DFT results

ordered Ge0.75Si0.25 [P3m1], under uniaxial strain of +3.6% in the [11-20] direction, other dimensions fixed / PET-OMAD-S (machine-learned potential) / total energy per atom referenced to zero strain: 10.88 meV per atom / uniaxial stress (tension positive): 4.178 GPa
In2Ga5As7 [R3m], (0001) plane strained biaxially by +2%, remaining dimensions unchanged / GFN1-xTB (tight binding) / total energy per atom referenced to zero strain: 7.711 meV per atom / mean in-plane normal stress in the tension-positive convention: 2.410 GPa
CuGaSTe [R3m], under uniaxial strain of +2% in the [0001] direction, other dimensions fixed / PBEsol / total energy per atom referenced to zero strain: 2.943 meV per atom / uniaxial stress (tension positive): 2.139 GPa
ZrGeTe4 [Cmc2_1], -3.6% strain applied along the [001] axis / PET-MAD-S 1.6+D3(BJ) (machine-learned potential) / total energy per atom referenced to zero strain: 6.925 meV per atom / uniaxial stress (tension positive): -2.108 GPa
GaS (gallium(II) sulfide), two-dimensional structure, ε_biax = +1.5% in plane / rev-vdW-DF2 / total energy per atom referenced to zero strain: 3.894 meV per atom / avg. in-plane σ2D (tension > 0): 1.433 N/m
ordered Hf0.2Ti0.8N [I4/m], biaxially strained by -1.5% in the (100) plane / GFN1-xTB (tight binding) / total energy per atom referenced to zero strain: 4.684 meV per atom / mean in-plane normal stress in the tension-positive convention: -6.464 GPa
α-PbO2-type titania, -0.5% strain applied along the [001] axis / Buckingham (force field) / total energy per atom referenced to zero strain: 0.210 meV per atom / uniaxial stress (tension positive): -1.364 GPa
In2Ga5AlP8 [P3m1], +2% uniaxial strain along [1-100] / GFN1-xTB (tight binding) / total energy per atom referenced to zero strain: 2.692 meV per atom / uniaxial stress (tension positive): 1.876 GPa
Fe4CoPt2Ni [Amm2], [001], [010] shear strain component = +5.4% / EAM (force field) / total energy per atom referenced to zero strain: -9.044 meV per atom / τ: -3.484 GPa
ordered W0.5Mo0.5O3 [Amm2], +3% strain applied along the [010] axis / r²SCAN / total energy per atom referenced to zero strain: 3.847 meV per atom / uniaxial stress (tension positive): 3.022 GPa
BaS2 [C2/c], +3% biaxial strain in the (001) plane / WC / total energy per atom referenced to zero strain: 8.447 meV per atom / mean in-plane normal stress in the tension-positive convention: 1.518 GPa
ordered Mg0.5Zn0.5F2 [Cmmm], (001) plane strained biaxially by -2.25%, remaining dimensions unchanged / revPBE / total energy per atom referenced to zero strain: 8.133 meV per atom / mean in-plane normal stress in the tension-positive convention: -4.687 GPa